First-principles data

Compound; Space group; Case; Theory; Remark; Result
tetragonal LaYSc2Zn2In2; No. 115; -; PBEsol; -; computed bandgap energy 0.00 eV
tetragonal MnPt5P; No. 123; Ag(Pt) defect (11-fold site), 1 in 20; HSE06; doubtful; total magnetization of the cell 19.54 μ_B
(11-20)-oriented trigonal Co6PdNi surface; No. 156; 6.3 Å film; r²SCAN; -; WF 4.49 eV
BaSrCaPbSe4; P2/m; -; LDA; doubtful: it includes the strain energy of another functional's geometry; Sr2CaPbSe4–Ba2CaPbSe4 mixing energy (P2/m endmembers as reference) 15.93 meV per atom